Simulation summary

r2SCAN+rVV10 run on As2Se3 (diarsenic triselenide) (P21/m, no. 11) finished: electron mass within layers = 0.15 m_e, electron density of states mass = 0.26 m_e, effective density of conduction states at 300 K = 3.3e+18 per cm³, distance to the next conduction band = 0.29 eV, hole mass = 0.50 m_e, hole mass within layers = 0.49 m_e
r2SCAN run on BaAg2In (P63/mmc, no. 194) finished: wavelength (dip in reflectance) = 420 nm, reflectance (dip in reflectance) = 27 %
r2SCAN + spin-orbit coupling run on Ba4SbAsI2 (P2/m, no. 10) finished: valence spin splitting = 0.00 meV, valence spin splitting coefficient α = 0.00 eV Å, conduction spin splitting = 0.00 meV, conduction spin splitting coefficient α = 0.00 eV Å
r2SCAN+U+rVV10 run on Cs2Tl2MnCl6 (C2/m, no. 12) finished: sizes of spin moments (with spin-orbit coupling, Mn) = 4.52 μB, net spin moment (with spin-orbit coupling) = 5.00 μB per formula unit
r2SCAN run on V6IrSb (Pm-3, no. 200) finished: plasma frequency = 2.42 eV, rms Fermi velocity = 1.79 ×10⁵ m/s, resistivity times mean free path = 16.1 ×10⁻¹⁶ Ω m²
r2SCAN run on CrB-type ThRh finished: nearest neighbours (Th–Rh) = 2.86 Å
r2SCAN run on chalcopyrite-type CuPN2 finished: mean Bader charge (Cu) = 0.65 e, mean Bader charge (P) = 3.58 e, mean Bader charge (N) = -2.11 e
r2SCAN run on Ba2MgIn4Al3 (P-4m2) finished: colour CIELAB (L*) = 81, colour CIELAB (a*) = 1, colour CIELAB (b*) = -3, colour CIELAB (C*) = 3
r2SCAN+rVV10 shifted to the HSE06 gap run on Cs2NiAs2 (Cmcm, no. 63) finished: refractive index at long wavelengths = 2.66, electronic permittivity = 7.09, refractive index at 589 nm = 3.70, birefringence at long wavelengths = 0.258, birefringence at 589 nm = 1.279, onset of direct absorption at 1 per μm = 1.78 eV
r2SCAN+rVV10 shifted to the HSE06 gap run on C13H12Cl2FeN3O3 (P-1, no. 2) finished: refractive index at 589 nm (at 45° from a) = 1.61, refractive index at 589 nm (at 30° from b) = 1.89, refractive index at 589 nm (at 24° from c) = 1.94
r2SCAN run on Zn2SiO5 (Imm2, no. 44) finished: nearest neighbours (O–O) = 1.45 Å, nearest neighbours (Si–O) = 1.62 Å, nearest neighbours (Zn–O) = 1.93 Å
r2SCAN run on MgAu2In (P2/m, no. 10) finished: plasma frequency = 7.74 eV, rms Fermi velocity = 12.2 ×10⁵ m/s, resistivity times mean free path = 10.4 ×10⁻¹⁶ Ω m², lowest plasma frequency = 7.21 eV, highest plasma frequency = 8.00 eV, resistivity times mean free path along best axis = 9.86 ×10⁻¹⁶ Ω m²
r2SCAN+rVV10 run on Rb4La3NpSe8 (R-3m) finished: nearest neighbours (Np–Se) = 2.98 Å, nearest neighbours (La–Se) = 3.02 Å, nearest neighbours (Rb–Se) = 3.44 Å
r2SCAN run on Zn8O2(BO3)3(OH)3 (R32, no. 155) finished: r2SCAN gap without the coupling = 3.03 eV
r2SCAN run on Y3Al (Pmmn, no. 59) finished: energy of formation = -0.2 eV per atom
r2SCAN run on YMgZn4 (P6/mmm, no. 191) finished: bulk modulus = 73 GPa